Calculated properties

Crystal; Case; Method; Remark; Result
free-standing (101) slab of polar orthorhombic (Pca21) HfO2 with 8 cation layers; polar axis c, with 1 × (F⁻ added on the positive face and H⁺ added on the negative face) per 36 Å² cell; r2SCAN+rVV10; not checked against measurements; "surface energy (mean of both faces, relative to the crystal and free HF at 0 K) 1.46 J/m²; energy relative to the bulk monoclinic (P21/c) phase and free HF at 0 K 458.0 meV per cation; energy of the crystal that it was cut from relative to the bulk monoclinic (P21/c) phase 44.8 meV per cation; energy change from the bare film (per pair of charges put on the faces, taking up HF, negative if favorable) -4.154 eV"
gas-phase dissociative ionization e⁻ + HfH(NMe2)2 → HfH(NMe2) + NMe2⁺ + 2 e⁻; -; B2GP-PLYP-D3(BJ)//ωB97X-D3(BJ); "not checked against measurements; the spin-orbit correction may lower a closed shell slightly too much; a ground state's spin is unsure; the ion is taken intact, though it has a lower isomer"; thermochemical threshold energy at 0 K 12.89 eV
CH2CH* fragmentation step giving CH2* + CH* on an Pt(111) slab; -; harmonic transition-state theory on rev-vdW-DF2; this method missed its lab check on barriers; "log10 of the forward rate constant in s⁻¹ (200 °C) -2.3; log10 of the forward rate constant in s⁻¹ (300 °C) 0.5; log10 of the forward rate constant in s⁻¹ (400 °C) 2.4; log10 of the backward rate constant in s⁻¹ (300 °C, per site at unit coverages) -0.5"
Langmuir–Hinshelwood step Si2H6* + Cl* → SiH3SiH2* + HCl* on the (110) surface of Mo precovered with 8.9 Cl per nm²; 1.12 nm² cell; RPBE//rev-vdW-DF2; "not checked against measurements; an adsorbed state may be short-lived"; reaction energy (each species adsorbed separately) 0.53 eV
a-InGaZnO (In:Ga:Zn = 1:2:1); "H atom (neighbours Zn at 1.67 Å (which has 3 O), Ga at 1.86 Å (4 O); nearest O at 2.47 and 2.63 Å) at interstitial H (charge -1; as H on metal; nearest metals Zn at 1.7 Å, Ga at 1.9 Å, Zn at 2.6 Å, Ga at 2.9 Å and In at 3.0 Å)"; HSE06 on r2SCAN geometries; "such values missed their lab check, which had only other elements; a learned potential made the glass; usually not the lowest form at this charge; includes a lasting rearrangement of the glass"; "quadrupole coupling C_Q of ²H 0.059 MHz; field-gradient asymmetry η 0.24"
clean (110) surface of tungsten; "reaction HfCp2Cl2 → C10H9Cl2Hf* + H* (by C-H scission; HfCp2Cl2 = dichlorobis(cyclopentadienyl)hafnium) at a full inhibitor layer of acetylacetone (enol) (bound by Hacac → C5H7O2* + ½ H2; 2.7 per nm²), 1.48 nm² cell"; r2SCAN+rVV10; -; "Bader charge of the reacting C atom at the transition state -0.30 e; Bader charge of the reacting H atom at the transition state -0.12 e"
anatase TiO2:Ge (7 Ge_Ti per 8 f.u.); one quasi-random cell, stress-free, space group P-42m, the ideal anatase cell's axes a ≤ b; GGA-PBEsol; not checked against measurements; "lattice constant a 3.722 Å; lattice constant b 3.722 Å; lattice constant c 9.208 Å; volume per formula unit 31.89 Å³"
gaseous SF3Cl⁻; doublet, anion of: chlorotrifluorosulfur; ωB97X-D3(BJ); -; "zero-point energy 0.206 eV; lowest harmonic wavenumber 90 cm-1; highest harmonic wavenumber 681 cm-1"
gaseous IrCp(py); name: (cyclopentadienyl)(pyridine)iridium; ωB97M-V without VV10//ωB97X-D3(BJ); -; dipole moment 3.54 D
aqueous-phase HCl attack that cleaves the Zr–O bond of the Zr-silicate model cluster Zr(OH)3-OSi(OH)3; 3 further explicit waters, etchant at 1 mol/L, its parts already together, a path on which the metal first binds the new group; PBE0-D3(BJ)/SMD//B3LYP-D4; "this method missed its lab check; the vibrations don't confirm a saddle; the metal has fewer neighbors than in many solids, so may react far more easily than its film; the metal may hold too few waters; ωB97M-V's barriers on metals are below measured ones; forms with a further bridge, which can be much lower, were left out"; "Gibbs energy barrier at 25 °C (largest rise from the reactants or any minimum reached first) 60.2 kJ/mol; log10 of the Eyring rate per bond in s⁻¹ (25 °C, 1 mol/L of preassociated etchant) 2.2"
monoclinic β-Ga2O3 (C2/m) with 2.5% of the Ga atoms replaced by Ce (9.5×10²⁰ cm⁻³); periodic array of neutral dopants, site beside 6 O, at the undoped r2SCAN lattice; r²SCAN; "not checked against measurements; dopant states pin the Fermi level, so the carrier count is an estimate"; change from spin-orbit coupling in the Fermi level's depth in the band (undoped host with as many electrons in rigid bands) 0.000 eV
proton dissociation step [Cu(H2O)6]^2+ <=> [Cu(OH)(H2O)5]^+ + H^+ in water; -; ωB97M-V/C-PCM//B3LYP-D4 with no outer waters and a literature proton hydration energy; the same calculation in ωB97M-V/SMD missed its lab check; pKa at 25 °C 1.2
a-InGaZnO (In:Ga:Zn = 1:1:4); "O vacancy (charge +1; the missing O was bonded to 1 In and 2 Zn; nearest metals Zn at 1.8 Å, In at 1.9 Å, Zn at 1.9 Å, Zn at 2.9 Å and In at 3.0 Å)"; LAK on r2SCAN geometries; "not checked against measurements; a learned potential made the glass; this form is never the stable one in HSE06"; "standard deviation of the whole ESR pattern from In, Ga and H hyperfine splittings 118.4 mT; standard deviation of the whole ESR pattern from In, Ga and H hyperfine splittings (without the nucleus that adds most) 2.8 mT; participation ratio of the spin (as a share of a cell of about 160 atoms) 0.075"
antipolar orthorhombic (Pbca) Hf0.5Zr0.5O2 with Ca on 3.12% of cation sites, compensating vacancies on 1.56% and uncompensated vacancies on 1.56% of O sites; stress-free, one quasi-random Zr16Hf15CaO62 cell; GGA-PBEsol; not checked against measurements; energy relative to the polar Pca21 phase -11.3 meV per formula unit
the product complex of the gas-phase ligand exchange Cu(Me-amd) + Si2H6 → CuH + CH3NC(CH3)N(CH3)SiH2SiH3; "singlet; Me-amd: N,N'-dimethylacetamidinate"; r2SCAN-D4//ωB97X-D3(BJ); not checked against measurements; enthalpy at 298 K relative to the separated reactants -178.4 kJ/mol
the aqueous cleavage of the Al-O bond of Al(OH)2(H2O)-OAl(OH)2(H2O) (a cluster model of Al2O3) by OH⁻; 3 further explicit waters, etchant at 1 mol/L, hydrolysis; ωB97M-V/C-PCM//B3LYP-D4; "this method missed its lab check; the change with temperature is unreliable; the metal has fewer neighbors than in many solids, so may react far more easily than its film; the metal may hold too few waters; ωB97M-V's barriers on metals are below measured ones; forms with a further bridge, which can be much lower, were left out"; log10 of the Eyring rate per bond in s⁻¹ (80 °C, 1 mol/L of etchant) 8.8